Relaxed structures from a DFT study of an O vacancy near the interface of Al2SiO5 on GaN(0001)

They can include metastable forms and reference structures, such as a clean host or a free molecule. Learned potentials proposed many of the starting structures, and made any amorphous part.

A periodic cell (Al60Ga150H8N150O151Si30, charge +2), relaxed in HSE06:
549
Lattice="11.037 11.47 0 -11.92 11.47 0 0.5053 -0.5656 23.5528" pbc="T T T"
N -3.397 5.525 0.049
N -1.208 7.802 0.025
N -4.217 8.624 -0.002
N -10.453 10.117 0.043
N 1.008 10.119 0.036
N -8.297 12.381 0.024
N 3.157 12.375 0.028
N 0.037 13.105 0.025
N 0.501 1.64 0.076
N 2.721 3.943 0.103
N 7.259 8.594 0.071
N -2.073 10.849 0.099
N 9.401 10.852 0.102
N 2.261 15.407 0.081
N -3.821 17.016 0.095
N -1.612 19.305 0.07
Ga -3.421 12.185 0.52
Ga 4.951 12.947 0.505
Ga -6.502 12.951 0.468
Ga 3.209 18.997 0.541
Ga 1.431 5.268 0.639
Ga -1.597 5.973 0.605
Ga -4.766 6.811 0.603
Ga 3.666 7.521 0.563
Ga 0.577 8.312 0.633
Ga -5.612 9.824 0.559
Ga 5.864 9.814 0.588
Ga 2.831 10.535 0.601
Ga -8.645 10.552 0.608
Ga 8.029 12.149 0.557
Ga -4.33 15.213 0.593
Ga 7.135 15.182 0.562
Ga -7.385 15.967 0.586
Ga 4.076 15.969 0.559
Ga 0.989 16.748 0.629
Ga -2.023 17.468 0.625
Ga -0.763 2.966 0.683
Ga -2.512 9.054 0.719
Ga -11.787 11.357 0.73
Ga -0.3 11.369 0.729
Ga -9.649 13.644 0.705
Ga 1.807 13.637 0.685
Ga -1.194 14.457 0.666
Ga -5.2 18.287 0.654
Ga 0.166 19.787 0.661
Ga -2.958 20.534 0.743
N -3.878 3.73 2.518
N -7.851 7.557 2.524
N 3.627 7.55 2.543
N -5.615 9.878 2.509
N 5.855 9.871 2.546
N -3.437 12.148 2.482
N 8.035 12.139 2.517
N -6.499 12.904 2.451
N 4.962 12.907 2.48
N -4.311 15.207 2.542
N 4.078 15.958 2.53
N -0.776 2.962 2.615
N 1.436 5.284 2.582
N -1.647 6.023 2.558
N -4.744 6.808 2.552
N 0.565 8.32 2.567
N -2.521 9.087 2.625
N -8.706 10.611 2.559
N 2.766 10.606 2.558
N -11.811 11.365 2.644
N -0.331 11.371 2.638
N 1.857 13.65 2.608
N -9.61 13.65 2.623
N -1.211 14.438 2.603
N -7.393 15.956 2.554
N 0.996 16.755 2.577
N -2.08 17.499 2.58
N -5.185 18.274 2.603
N 0.135 19.793 2.592
N -2.96 20.558 2.656
Ga -2.562 2.457 3.186
Ga 2.764 3.989 3.198
Ga -0.327 4.756 3.219
Ga -3.426 5.517 3.175
Ga -6.523 6.278 3.157
Ga 4.957 6.278 3.187
Ga 1.889 7.054 3.23
Ga -1.194 7.8 3.224
Ga -4.312 8.586 3.198
Ga 7.167 8.588 3.226
Ga -7.385 9.333 3.177
Ga 4.087 9.331 3.193
Ga -10.462 10.104 3.245
Ga 1.013 10.1 3.237
Ga -2.113 10.887 3.224
Ga 9.365 10.883 3.248
Ga 6.274 11.647 3.192
Ga -5.192 11.652 3.171
Ga -8.255 12.388 3.198
Ga 3.208 12.385 3.202
Ga -2.994 13.933 3.185
Ga -6.075 14.687 3.174
Ga 5.393 14.69 3.168
Ga 2.319 15.456 3.191
Ga -0.764 16.229 3.228
Ga -3.861 16.994 3.205
Ga 1.453 18.522 3.234
Ga -1.632 19.277 3.246
Ga 0.546 1.685 3.265
Ga 0.101 13.161 3.267
N -2.554 2.46 5.136
N -3.429 5.522 5.127
N -6.53 6.285 5.113
N 4.949 6.29 5.143
N -4.321 8.594 5.141
N -7.399 9.349 5.136
N -5.195 11.652 5.125
N 6.277 11.65 5.148
N -2.991 13.931 5.137
N -6.082 14.695 5.129
N 5.391 14.696 5.122
N 0.546 1.69 5.204
N 2.749 3.989 5.151
N -0.331 4.758 5.159
N 1.872 7.064 5.172
N -1.205 7.828 5.165
N 7.159 8.596 5.174
N 4.073 9.351 5.153
N -10.483 10.117 5.188
N 0.992 10.12 5.182
N -2.111 10.894 5.162
N 9.369 10.888 5.187
N -8.276 12.4 5.155
N 3.191 12.399 5.159
N 0.1 13.164 5.206
N 2.305 15.453 5.15
N -0.773 16.224 5.171
N -3.868 16.994 5.158
N 1.432 18.528 5.176
N -1.647 19.296 5.19
Ga -4.77 6.798 5.749
Ga 0.101 -0.095 5.839
Ga 2.32 2.21 5.811
Ga -0.788 2.974 5.785
Ga -3.881 3.734 5.761
Ga 4.512 4.508 5.776
Ga 1.438 5.274 5.789
Ga -1.66 6.037 5.767
Ga 6.711 6.802 5.78
Ga -7.83 7.564 5.787
Ga 3.642 7.57 5.807
Ga 0.56 8.342 5.823
Ga -2.55 9.102 5.776
Ga 8.928 9.098 5.811
Ga -5.644 9.869 5.786
Ga 5.828 9.866 5.808
Ga -8.717 10.618 5.817
Ga 2.756 10.62 5.829
Ga -0.344 11.378 5.833
Ga -3.436 12.16 5.798
Ga 8.041 12.158 5.804
Ga -6.52 12.921 5.789
Ga 4.948 12.923 5.79
Ga 1.872 13.676 5.821
Ga -1.231 14.443 5.804
Ga -4.317 15.204 5.776
Ga 4.07 15.978 5.77
Ga 0.995 16.737 5.797
Ga -2.097 17.505 5.79
Ga 0.12 19.809 5.832
N -0.787 2.981 7.732
N -3.886 3.736 7.712
N 4.495 4.517 7.727
N 1.435 5.287 7.732
N -1.654 6.051 7.707
N -4.783 6.801 7.692
N 6.699 6.808 7.73
N -7.839 7.566 7.732
N -2.553 9.113 7.718
N -5.655 9.88 7.739
N -3.436 12.166 7.746
N -6.536 12.933 7.737
N 4.931 12.935 7.738
N -4.322 15.204 7.731
N 4.054 15.984 7.725
N 0.987 16.747 7.745
N -2.094 17.512 7.731
N 0.084 -0.094 7.801
N 2.305 2.215 7.779
N 3.633 7.578 7.755
N 0.565 8.371 7.772
N 8.923 9.101 7.764
N 5.815 9.877 7.764
N -8.736 10.622 7.781
N 2.74 10.629 7.795
N -0.362 11.383 7.796
N 8.046 12.164 7.753
N 1.852 13.675 7.793
N -1.235 14.446 7.758
N 0.122 19.832 7.784
Ga -0.326 4.769 8.333
Ga -3.438 5.54 8.282
Ga -1.215 7.851 8.335
Ga -4.319 8.582 8.328
Ga -3.877 17.008 8.311
Ga 0.522 1.702 8.383
Ga -2.548 2.483 8.371
Ga 2.742 4.019 8.397
Ga -6.537 6.287 8.386
Ga 4.935 6.29 8.393
Ga 1.873 7.067 8.396
Ga 7.145 8.592 8.376
Ga -7.413 9.332 8.41
Ga 4.054 9.344 8.447
Ga -2.141 10.88 8.42
Ga 9.341 10.878 8.431
Ga -5.204 11.671 8.368
Ga 6.266 11.675 8.363
Ga -8.285 12.4 8.405
Ga 3.191 12.402 8.431
Ga 0.071 13.166 8.414
Ga -2.996 13.941 8.398
Ga -6.106 14.726 8.362
Ga 5.375 14.72 8.361
Ga 2.301 15.475 8.392
Ga -0.775 16.232 8.363
Ga 1.443 18.532 8.386
Ga -1.651 19.301 8.369
Ga -10.492 10.142 8.473
Ga 0.981 10.152 8.474
N -3.422 5.56 10.204
N -3.865 17.023 10.238
N 0.5 1.702 10.342
N -2.538 2.514 10.336
N -0.32 4.775 10.274
N -6.543 6.269 10.349
N 4.92 6.276 10.347
N 1.859 7.074 10.334
N -1.197 7.864 10.263
N -4.327 8.569 10.25
N 7.126 8.589 10.323
N -5.216 11.702 10.312
N 6.258 11.714 10.292
N 5.365 14.741 10.312
N -6.125 14.751 10.308
N -0.767 16.229 10.315
N 1.443 18.533 10.321
N -1.624 19.293 10.308
N 2.715 4.031 10.371
N -7.417 9.305 10.362
N 4.042 9.331 10.413
N -2.192 10.884 10.389
N 9.292 10.881 10.413
N -8.292 12.4 10.373
N 3.185 12.409 10.409
N 0.038 13.163 10.396
N -2.995 13.953 10.374
N 2.278 15.476 10.361
N -10.508 10.179 10.496
N 0.959 10.203 10.485
Ga -3.89 3.817 10.838
Ga -1.651 6.081 10.757
Ga -2.107 17.518 10.844
Ga 2.277 2.222 10.879
Ga -0.773 3.029 10.946
Ga -4.762 6.8 10.862
Ga 6.698 6.79 10.878
Ga 0.543 8.358 10.936
Ga -5.636 9.866 10.853
Ga 5.827 9.904 10.924
Ga -6.533 12.957 10.93
Ga 1.821 13.684 10.914
Ga -4.344 15.27 10.86
Ga 0.131 19.801 10.946
Ga 4.479 4.527 11.032
Ga 1.394 5.321 10.99
Ga -2.591 9.048 11.003
Ga 8.902 9.038 11.005
Ga 11.032 11.427 11.041
Ga -3.483 12.176 11.03
Ga 7.985 12.22 10.972
Ga 4.952 12.953 10.967
Ga -1.242 14.487 10.99
Ga 4.043 15.987 11.01
Ga 0.978 16.78 10.954
Ga -7.846 7.531 11.095
Ga 3.612 7.537 11.084
Ga -8.665 10.605 11.095
Ga 2.782 10.623 11.15
Ga -0.476 11.402 11.066
H -2.423 8.868 12.515
H -2.885 20.167 12.496
O -1.666 5.85 12.588
O -5.243 10.044 12.572
O 5.881 10.384 12.643
O 2.235 2.101 12.74
O -3.951 3.915 12.696
O -4.575 6.513 12.664
O 0.873 8.344 12.746
O -4.363 15.284 12.708
O -2.159 17.139 12.684
O -5.117 17.88 12.663
O -0.325 3.202 12.816
O -6.47 13.296 12.795
O 4.991 13.337 12.842
O 1.74 13.561 12.794
O 0.489 19.651 12.775
O -0.431 0.421 12.887
O 4.157 4.183 12.912
O 1.1 5.509 12.905
O 3.546 7.093 12.857
O -8.111 10.465 12.854
O 7.855 12.623 12.854
O -0.841 14.633 12.909
O 3.677 15.667 12.876
O 0.721 16.949 12.854
O 3.101 18.573 12.876
O 3.158 10.637 12.963
O -0.943 11.808 12.974
O -3.578 12.498 12.962
Al -3.216 5.5 13.411
Al -4.828 13.723 13.435
Al 6.645 13.823 13.443
Al 0.604 1.813 13.49
Al -0.486 4.862 13.494
Al 0.102 13.215 13.525
Al -0.801 16.326 13.468
Al -3.767 16.918 13.478
Al -8.059 13.738 13.592
Al 3.39 13.764 13.606
Al 2.191 6.624 13.784
Al 1.66 18.199 13.755
Al 9.025 11.687 13.866
O 8.067 10.141 13.987
Si -5.025 9.991 14.117
Si 6.382 10.123 14.114
Al -2.469 11.603 14.081
Si 0.538 8.873 14.214
Si 0.079 20.346 14.184
Al -5.094 7.045 14.284
Al 6.344 7.083 14.264
O -3.328 10.018 14.281
Si -8.606 10.825 14.327
O -2.159 4.377 14.431
Si 4.306 4.775 14.442
O -10.158 10.268 14.354
Si 3.815 16.3 14.386
Si 2.759 10.919 14.477
O -1.453 20.451 14.487
O 5.909 8.679 14.637
O 1.239 10.285 14.587
O -8.462 12.386 14.624
O -3.802 18.559 14.561
O -3.33 6.967 14.682
O -0.97 8.773 14.657
O 5.575 5.627 14.833
O -5.516 8.614 14.777
Al 8.796 8.689 14.815
O 2.924 12.508 14.783
O 5.131 17.073 14.801
O -3.24 16.013 14.885
O 1.329 7.627 15.038
O -5.572 11.222 14.966
O 2.989 5.532 15.11
Al -2.613 8.531 15.135
O -4.767 13.872 15.105
O 6.661 14.14 15.124
O -7.805 14.743 15.129
O 3.654 14.803 15.104
O 2.512 17.062 15.06
O 0.679 19.077 15.097
O 0.76 1.716 15.173
O 5.957 11.232 15.191
O 0.002 12.941 15.188
O -0.777 16.787 15.23
O -0.2 5.381 15.424
O 9.224 12.192 15.462
O -7.957 10.281 15.784
Si -1.611 4.612 15.905
O 3.455 10.358 15.911
O -2.624 11.848 15.995
Si -2.207 16.327 15.997
Al 0.431 6.801 16.351
O 8.537 9.223 16.402
Al -0.379 18.275 16.432
Al 1.07 0.717 16.488
Al -6.399 11.214 16.5
Al 3.067 13.842 16.612
Si -5.268 13.966 16.577
Si 6.2 13.952 16.605
O -1.289 3.206 16.668
O -2.779 9.226 16.737
Al 5.085 11.114 16.683
Al 0.49 12.274 16.673
Al -8.352 13.9 16.738
O 1.35 14.997 16.725
O -2.384 5.616 16.818
O -10.692 10.487 16.821
O -6.643 13.049 16.793
O 4.832 13.068 16.847
O -1.828 14.962 16.821
O 1.877 3.505 16.872
Al 2.335 16.538 16.879
O -2.246 17.671 16.93
Al 2.879 5.06 16.987
Al 9.055 12.798 17.019
O 0.588 10.578 17.146
Si -3.291 10.681 17.077
O -9.241 12.411 17.245
O -5.345 15.419 17.213
O -0.333 7.99 17.326
O 2.163 12.439 17.297
Al -8.822 10.596 17.361
O 6.158 15.435 17.377
O 0.983 17.62 17.384
Al 0.318 3.125 17.514
O 1.593 6.183 17.481
O -4.904 10.536 17.464
Al 2.532 10.637 17.5
O 7.306 13.13 17.503
Al -2.341 13.185 17.466
O -0.754 19.608 17.505
O -4.192 13.166 17.556
Al -0.14 14.821 17.597
O -4.819 6.665 17.707
O 3.486 15.304 17.726
O 3.387 18.063 17.704
O -0.104 1.315 17.796
O 4.019 3.887 17.796
O 3.948 6.64 17.753
O 6.745 6.814 17.792
Si 8.107 9.721 17.819
O 6.484 10.167 17.787
O -0.562 13.102 17.803
Al -3.71 5.345 17.852
Si -0.055 20.915 18.017
Si 0.205 9.284 18.07
O -7.248 10.801 18.123
O -9.458 9.053 18.241
O 8.898 11.191 18.192
O 1.89 9.019 18.307
O 4.142 10.809 18.262
Al -3.451 18.258 18.256
O -2.602 11.403 18.429
Al 1.886 18.765 18.443
Si -6.199 6.87 18.48
Si 5.366 6.923 18.581
Al 2.47 7.332 18.559
Al -6.349 15.585 18.614
Al 4.908 15.428 18.723
O 8.443 8.497 18.832
O -0.158 3.967 18.957
Al -5.935 10.115 19.037
O -6.339 8.359 19.072
O -0.54 15.652 19.084
O -2.851 4.676 19.235
Al 10.254 11.713 19.247
O -2.707 14.073 19.2
O -0.682 21.768 19.191
O -2.104 2.135 19.279
O 4.96 8.319 19.336
O -0.681 9.744 19.313
Al 5.412 10.085 19.251
O -3.019 16.82 19.276
Al 7.156 13.138 19.392
Al -4.362 13.27 19.378
O 4.887 17.022 19.537
Si -1.627 3.729 19.561
O 5.42 5.6 19.594
O 5.77 14.203 19.636
Si -2.083 15.577 19.589
O -5.695 14.342 19.67
Al -1.893 10.774 19.936
O -4.855 11.6 19.914
O 6.662 11.54 20.018
O 2.064 6.917 20.145
O 1.628 18.406 20.062
O -0.754 0.801 21
O -5.999 9.944 20.983
O -3.277 9.941 21.04
O 5.356 10.029 21.116
O -1.411 12.164 21.058
O -1.259 3.567 21.182
O -2.083 7.417 21.189
O 1.197 11.001 21.231
O -1.75 15.174 21.206
O 1.463 2.537 21.322
O -5.107 7.501 21.309
O -10.101 11.082 21.318
O -4.171 13.478 21.277
O 7.326 13.523 21.284
O 0.95 13.992 21.298
O 1.892 16.169 21.312
O -2.5 18.789 21.311
O 2.327 4.714 21.364
O 0.074 5.877 21.391
O 6.391 7.504 21.366
O 2.964 9.046 21.373
O -8.498 9.054 21.353
O 8.062 9.847 21.381
Si -4.693 10.83 21.391
O -7.266 14.131 21.43
O 4.175 14.146 21.375
Al -5.812 5.876 21.513
Al 5.737 5.875 21.539
O 4.119 6.668 21.527
O 0.3 8.532 21.478
Si 6.77 10.771 21.513
Si -5.635 14.437 21.513
Si 5.83 14.403 21.502
O -5.142 15.964 21.531
O 6.241 15.953 21.47
O -0.164 17.461 21.479
Si 1.994 17.801 21.5
O 3.626 18.168 21.481
O -0.153 20.088 21.452
Al 0.473 4.173 21.615
Si 2.525 6.324 21.551
Al 4.645 8.435 21.55
Al -6.848 8.455 21.569
Al 0.032 15.675 21.579
Al -1.978 1.997 21.667
Al -3.541 8.132 21.687
Al 7.964 8.136 21.729
Al 0.343 12.398 21.707
Al -2.449 13.57 21.657
Al 0.885 0.953 21.772
Al 3.077 3.191 21.812
Si -0.621 7.241 21.812
Si 1.534 9.54 21.817
Si -9.915 9.575 21.821
Al 2.593 14.64 21.796
Si -1.017 18.774 21.866
H -2.943 4.951 22.582
H -1.51 10.221 22.642
H 9.899 10.226 22.637
H -7.876 11.808 22.561
H 3.622 11.799 22.562
H -3.379 16.459 22.63
N -4.664 11.095 23.151
N 6.755 11.12 23.274
N 2.324 6.501 23.369
N -5.556 14.143 23.4
N 5.89 14.136 23.383
N 1.896 17.975 23.362
N -2.003 1.89 23.515
N 0.22 4.13 23.531
N -5.992 5.713 23.514
N 5.502 5.7 23.547
N -6.824 8.741 23.496
N 4.649 8.72 23.512
N -2.442 13.406 23.505
N -0.219 15.62 23.513
